DFT results

monoclinic ZrO2 [P21/c], Ba on Zr's site, charge -1, spin 1/2, about C1 symmetry, nucleus: Zr with 7 O at 2.05 to 2.23 Å, 2.19 Å from the atom with the most spin
functional: DD-PBE0 on HSE06 geometries
remark: this charge is never the stable one
quadrupolar coupling constant of ⁹¹Zr: 21.5 MHz
atomic spin population (Voronoi partitioning): -0.007 electrons